Calculated properties

[MACE-MPA-0 (machine-learned potential)] Ru2Al3 (space group I4/mmm, No. 139), point defect Ta_Ru, 1-in-10 replacement: substitutional energy = 1.73 eV
[DFT-r2SCAN] In7P2Sb5 (space group Cm), neutral In vacancy (site 7 of 7), 42-atom cell, from the pure elements: defect formation energy = 2.89 eV
[DFT-r2SCAN] MgLaSn (space group P31m, No. 157), point defect Vac_La[0], relative to the pure elements, supercell of 27 atoms: defect formation energy = 2.17 eV
[PBE0-1/3] TlCdCrCl6 (space group P312, No. 149), point defect Cd_Cl[0], 27 atoms per supercell: calculated largest spacing between adjacent energy levels near the Fermi level = 3.416 eV, calculated energy gap between occupied and unoccupied states = 3.416 eV, net spin magnetisation per cell = 10 Bohr magnetons, largest atomic spin magnetic moment = 3.577 Bohr magnetons
[DFT-r2SCAN] Sr2AlNbO6 (space group Fm-3m, No. 225), point defect Mo_Al, 1-in-4 replacement (remark: doubtful): largest atomic spin magnetic moment = 1.514 Bohr magnetons
[PET-MAD-S 1.6 (machine-learned potential)] MgZn3S2Te2 (space group Pm, No. 6), point defect Se_S (next to 1 Mg and 3 Zn), 1-in-8 replacement: substitutional energy = 0.20 eV
[r2SCAN+rVV10] CsNa2H2F (space group Immm, No. 71), (010) surface, 11.5 Å slab: VBM depth below vacuum = 4.10 eV
[DFT-r2SCAN] SnSi10C (space group Pm), neutral C vacancy, 48-atom cell, from the pure elements: defect formation energy = -1.01 eV
[BEEF-vdW] Ti3Ta2Al2C3 (space group R-3m, No. 166), point defect Vac_Ti[0] (3-fold site), relative to the pure elements, supercell of 40 atoms (remark: doubtful: it includes the strain energy of another functional's geometry): defect formation energy = 5.80 eV
[HSE06+D3(BJ)] CdI2 (space group P-3m1, No. 164), point defect Te_I (site 2 of 5), 1-in-30 replacement: calculated largest spacing between adjacent energy levels near the Fermi level = 1.692 eV, calculated energy gap between occupied and unoccupied states = 0.869 eV, net spin magnetisation per cell = 1 Bohr magnetons, largest atomic spin magnetic moment = 0.506 Bohr magnetons [observed: undoped CdI2 (phase not stated): band gap = 3.1 eV (bulk)]
[DFT-r2SCAN] antiperovskite Ca3SnO (space group Pm-3m), Br substituting for O, 1 in 8 (remark: doubtful): substitutional energy = 5.18 eV
[DFT-PBEsol] MgAu7Al2 (space group Fmmm, No. 69), point defect Ag_Au (11-fold site), 1-in-21 replacement: substitutional energy = 0.35 eV